formula & symmetry & system & functional & remark & work function [eV] \\
\hline
(100) Ti3MoC4 surface & I4/mmm & thickness t = 8.6 Å & r2SCAN & - & 4.01 \\
(100) Pt5Au4 surface & I4/mmm & thickness t = 8.5 Å & r2SCAN+SOC & - & 5.18 \\
NiAuSn4 & P21/c & (001) surface, 9.9 Å film & r2SCAN+rVV10 & - & 4.45 \\
(010) FeIr5 surface & Cm & thickness t = 5.4 Å & HSE06 & doubtful & 4.90 \\
(010) V5Mn6Si surface & Cmmm & thickness t = 12.0 Å & PBEsol & doubtful & 5.05 \\
In3Se4 & - & Pb replacing In (6-fold site) in a sheet, substitution level 1/12 & rev-vdW-DF2 & - & 5.27 \\
(100) SrRuSi2 surface & P21/m & thickness t = 9.0 Å & HSE06 & doubtful & 2.40 \\
(100) Fe6Ga2Al surface & C2/m & thickness t = 7.9 Å & HSE06 & doubtful: the cells may differ in a second way, such as a distortion that only some of them made, so their differences needn't come from the stated change & 3.57 \\
(100) YbNi2B2C surface & I4/mmm & thickness t = 6.9 Å & HSE06 & - & 3.84 \\
(110) Ti5In4 surface & I4/mmm & thickness t = 21.4 Å & PBEsol & - & 4.51 \\
AuAg8 & - & (110) film, about 12 Å thick ({100} on the underlying cubic axes), with In for the outermost Ag & LDA & - & 4.13 \\
(110) Ti2TaNbC4 surface & P4mm & thickness t = 6.6 Å & r2SCAN+SOC & - & 3.74 \\